indium zinc oxide (amorphous, 5 In per 1 Zn), In atom (bonded to 5 O; to 6 O without the defect; 2.61 Å from the defect) at an O vacancy holding two H (charge +2; as one H on metal and a hydroxyl; the missing O was bonded to 4 In and 1 Zn; nearest metals Zn at 2.0 Å, In at 2.3 Å, In at 2.6 Å, In at 2.7 Å and In at 2.8 Å) by DFT-r2SCAN (remark: such values missed their lab check, which had only other elements; a learned potential made the glass) => ¹¹⁵In quadrupolar coupling constant C_Q -214 MHz, asymmetry parameter η of the electric field gradient tensor 0.23
low-density amorphous structure of InGaZnO4 at 4.75 grams per cubic centimetre, In atom (bonded to 4 O; to 5 O without the defect; 2.37 Å from the defect) at an O vacancy holding two H (charge +2; as one H on metal and a hydroxyl; the missing O was bonded to 2 In and 1 Ga; nearest metals Ga at 1.7 Å, In at 2.0 Å, In at 2.4 Å, Ga at 3.3 Å and Zn at 3.8 Å) by LAK on r2SCAN geometries (remark: such values missed their lab check, which had only other elements; a learned potential made the glass) => ¹¹⁵In quadrupolar coupling constant C_Q -412 MHz
indium zinc oxide (amorphous, 1 In per 3 Zn), In atom (bonded to 5 O and 1 H; to 6 O without the defect; 1.95 Å from the defect) at an O vacancy holding one H (charge +1; as H on metal; the missing O was bonded to 2 In and 1 Zn; nearest metals Zn at 1.8 Å, In at 2.1 Å, Zn at 2.7 Å, In at 2.7 Å and Zn at 2.9 Å) by HSE06 on r2SCAN geometries (remark: such values missed their lab check, which had only other elements; a learned potential made the glass; includes a lasting rearrangement of the glass) => ¹¹⁵In quadrupolar coupling constant C_Q 68 MHz
a-In–Ga–Zn–O with cation ratio In:Ga:Zn = 3:1:2, In atom (bonded to 5 O; to 6 O without the defect; 3.77 Å from the defect) at interstitial H (charge +1; as a hydroxyl; nearest metals Zn at 2.4 Å, In at 2.5 Å, Ga at 2.6 Å, Ga at 2.9 Å and In at 2.9 Å) by LAK on r2SCAN geometries (remark: such values missed their lab check, which had only other elements; a learned potential made the glass; includes a lasting rearrangement of the glass) => ¹¹⁵In quadrupolar coupling constant C_Q -219 MHz
a-In–Ga–Zn–O with cation ratio In:Ga:Zn = 2:1:2, In atom (with a share of the trapped electrons; neighbours O at 2.02, 2.11, 2.12 and 2.19 Å; nearest metal Zn at 2.96 Å; 2.21 Å from the defect) at an O vacancy holding one H (charge -1; as H on metal; the missing O was bonded to 3 In and 1 Ga; nearest metals Ga at 1.6 Å, In at 2.2 Å, In at 2.4 Å, In at 2.5 Å and Ga at 3.4 Å) by LAK on r2SCAN geometries (remark: such values missed their lab check, which had only other elements; a learned potential made the glass; the structure isn't a minimum in HSE06; it may ionize in a larger cell; metals trap two of the electrons, and in HSE06 such forms are almost never as stable as charge +1; the sign means little, as η is near 1) => ¹¹⁵In quadrupolar coupling constant C_Q -253 MHz, asymmetry parameter η of the electric field gradient tensor 0.93
indium zinc oxide (amorphous, 1 In per 1 Zn), In atom (bonded to 6 O at 2.09 to 2.48 Å), pristine, quenched model 2 by DFT-r2SCAN (remark: such values missed their lab check, which had only other elements; a learned potential made the glass) => ¹¹⁵In quadrupolar coupling constant C_Q 321 MHz, asymmetry parameter η of the electric field gradient tensor 0.67
non-crystalline In2O3, In atom (bonded to 5 O at 2.05 to 2.37 Å), pristine, quenched model 4 by DFT-r2SCAN (remark: such values missed their lab check, which had only other elements; a learned potential made the glass) => ¹¹⁵In quadrupolar coupling constant C_Q -325 MHz, asymmetry parameter η of the electric field gradient tensor 0.68
a-In–Ga–Zn–O with cation ratio In:Ga:Zn = 1:1:2, In atom (bonded to 5 O; 3.11 Å from the defect) at an O vacancy (charge 0; the missing O was bonded to 2 Ga and 1 Zn; nearest metals Ga at 1.4 Å, Ga at 1.4 Å, Zn at 2.1 Å, In at 3.1 Å and Zn at 3.2 Å) by LAK on r2SCAN geometries (remark: such values missed their lab check, which had only other elements; a learned potential made the glass) => ¹¹⁵In quadrupolar coupling constant C_Q -303 MHz
amorphous In-Zn oxide (In:Zn = 2:1), In atom (bonded to 6 O at 2.07 to 2.27 Å), defect-free, quenched sample 2 by HSE06 on r2SCAN geometries (remark: such values missed their lab check, which had only other elements; a learned potential made the glass) => ¹¹⁵In quadrupolar coupling constant C_Q -182 MHz
a-In–Ga–Zn–O with cation ratio In:Ga:Zn = 5:1:6, In atom (bonded to 6 O; 2.65 Å from the defect) at interstitial H (charge -1; as H on metal; nearest metals Zn at 1.7 Å, Zn at 1.8 Å, In at 2.6 Å, In at 2.9 Å and Ga at 3.0 Å) by HSE06 on r2SCAN geometries (remark: such values missed their lab check, which had only other elements; a learned potential made the glass; usually not the lowest form at this charge) => ¹¹⁵In quadrupolar coupling constant C_Q 284 MHz
amorphous In-Ga oxide (In:Ga = 3:1), In atom (bonded to 5 O at 2.05 to 2.23 Å), defect-free, quenched sample 1 by DFT-r2SCAN (remark: such values missed their lab check, which had only other elements; a learned potential made the glass; the sign means little, as η is near 1) => ¹¹⁵In quadrupolar coupling constant C_Q -120 MHz, asymmetry parameter η of the electric field gradient tensor 0.98
a-In–Ga–Zn–O with cation ratio In:Ga:Zn = 3:2:1, In atom (bonded to 5 O; 3.74 Å from the defect) at an O vacancy (charge +2; the missing O was bonded to 2 In and 1 Ga; nearest metals In at 2.0 Å, In at 2.4 Å, Ga at 2.6 Å, Ga at 3.0 Å and Ga at 3.4 Å) by DFT-r2SCAN (remark: such values missed their lab check, which had only other elements; a learned potential made the glass; the sign means little, as η is near 1) => ¹¹⁵In quadrupolar coupling constant C_Q -151 MHz, asymmetry parameter η of the electric field gradient tensor 0.96
a-In–Ga–Zn–O with cation ratio In:Ga:Zn = 4:1:1, In atom (bonded to 6 O; 3.77 Å from the defect) at an O vacancy holding two H (charge +2; as one H on metal and a hydroxyl; the missing O was bonded to 3 In and 1 Zn; nearest metals Zn at 1.9 Å, In at 2.1 Å, In at 2.2 Å, In at 2.4 Å and In at 3.6 Å) by DFT-r2SCAN (remark: such values missed their lab check, which had only other elements; a learned potential made the glass) => ¹¹⁵In quadrupolar coupling constant C_Q -334 MHz, asymmetry parameter η of the electric field gradient tensor 0.56
a-In–Ga–Zn–O with cation ratio In:Ga:Zn = 4:2:3, In atom (bonded to 5 O; to 6 O without the defect; 2.38 Å from the defect) at an O vacancy (charge 0; the missing O was bonded to 4 In; nearest metals In at 2.2 Å, In at 2.2 Å, In at 2.4 Å, In at 2.4 Å and In at 3.1 Å) by LAK on r2SCAN geometries (remark: such values missed their lab check, which had only other elements; a learned potential made the glass) => ¹¹⁵In quadrupolar coupling constant C_Q 178 MHz
amorphous In-Ga-Zn oxide (In:Ga:Zn = 10:1:1), In atom (bonded to 5 O at 2.07 to 2.36 Å), defect-free, quenched sample 3 by LAK on r2SCAN geometries (remark: such values missed their lab check, which had only other elements; a learned potential made the glass) => ¹¹⁵In quadrupolar coupling constant C_Q -130 MHz
a-In–Ga–Zn–O with cation ratio In:Ga:Zn = 1:2:1, In atom (with a share of the trapped electrons; neighbours O at 2.07, 2.11, 2.20, 2.23 and 2.32 Å; nearest metal In at 2.76 Å; 2.04 Å from the defect) at an O vacancy (charge 0; the missing O was bonded to 3 In; nearest metals In at 1.8 Å, In at 2.0 Å, In at 2.6 Å, Ga at 3.4 Å and Ga at 4.0 Å) by LAK on r2SCAN geometries (remark: such values missed their lab check, which had only other elements; a learned potential made the glass; includes a lasting rearrangement of the glass) => ¹¹⁵In quadrupolar coupling constant C_Q 203 MHz, asymmetry parameter η of the electric field gradient tensor 0.69
indium gallium oxide (amorphous, 1 In per 1 Ga), In atom (bonded to 6 O at 2.06 to 2.30 Å), pristine, quenched model 3 by LAK on r2SCAN geometries (remark: such values missed their lab check, which had only other elements; a learned potential made the glass) => ¹¹⁵In quadrupolar coupling constant C_Q -269 MHz
a-In–Ga–Zn–O with cation ratio In:Ga:Zn = 2:1:3, In atom (with a share of the trapped electrons; neighbours O at 2.05, 2.27, 2.29 and 2.58 Å; nearest metal Zn at 2.59 Å; 4.78 Å from the defect) at an O vacancy holding one H (charge -1; as H on metal; the missing O was bonded to 2 In and 2 Zn; nearest metals Zn at 1.9 Å, In at 1.9 Å, Zn at 2.3 Å, In at 2.6 Å and Zn at 3.7 Å) by LAK on r2SCAN geometries (remark: such values missed their lab check, which had only other elements; a learned potential made the glass; it may ionize in a larger cell; metals trap two of the electrons, and in HSE06 such forms are almost never as stable as charge +1) => ¹¹⁵In quadrupolar coupling constant C_Q -505 MHz, asymmetry parameter η of the electric field gradient tensor 0.43
a-In–Ga–Zn–O with cation ratio In:Ga:Zn = 2:1:1, In atom (neighbours O at 2.09, 2.16, 2.17, 2.24 and 2.33 Å; H at 1.88 Å; nearest metal Ga at 3.07 Å; 1.88 Å from the defect) at interstitial H (charge -1; as H on metal; nearest metals In at 1.9 Å, In at 1.9 Å, In at 2.9 Å, Zn at 3.3 Å and Ga at 3.4 Å) by DFT-r2SCAN (remark: such values missed their lab check, which had only other elements; a learned potential made the glass; usually not the lowest form at this charge) => ¹¹⁵In quadrupolar coupling constant C_Q -150 MHz, asymmetry parameter η of the electric field gradient tensor 0.12
a-In–Ga–Zn–O with cation ratio In:Ga:Zn = 1:3:6, In atom (bonded to 5 O; 3.29 Å from the defect) at interstitial H (charge -1; as H on metal; nearest metals Ga at 1.6 Å, Ga at 2.3 Å, Zn at 2.6 Å, Zn at 3.1 Å and Zn at 3.3 Å) by HSE06 on r2SCAN geometries (remark: such values missed their lab check, which had only other elements; a learned potential made the glass; usually not the lowest form at this charge) => ¹¹⁵In quadrupolar coupling constant C_Q 192 MHz
a-In–Ga–Zn–O with cation ratio In:Ga:Zn = 5:1:3, In atom (bonded to 5 O; 3.80 Å from the defect) at interstitial H (charge -1; as H on metal; nearest metals In at 2.0 Å, In at 2.1 Å, In at 2.3 Å, Zn at 2.8 Å and Ga at 3.4 Å) by LAK on r2SCAN geometries (remark: such values missed their lab check, which had only other elements; a learned potential made the glass; usually not the lowest form at this charge) => ¹¹⁵In quadrupolar coupling constant C_Q -156 MHz
a-In–Ga–Zn–O with cation ratio In:Ga:Zn = 2:2:1, In atom (bonded to 5 O at 2.04 to 2.33 Å), pristine, quenched model 6 by DFT-r2SCAN (remark: such values missed their lab check, which had only other elements; a learned potential made the glass) => ¹¹⁵In quadrupolar coupling constant C_Q -232 MHz, asymmetry parameter η of the electric field gradient tensor 0.44
a-In–Ga–Zn–O with cation ratio In:Ga:Zn = 2:3:1, In atom (bonded to 5 O; 2.82 Å from the defect) at interstitial H (charge +1; as a hydroxyl; nearest metals Ga at 2.4 Å, Zn at 2.8 Å, In at 2.8 Å, In at 3.4 Å and In at 3.5 Å) by LAK on r2SCAN geometries (remark: such values missed their lab check, which had only other elements; a learned potential made the glass) => ¹¹⁵In quadrupolar coupling constant C_Q 175 MHz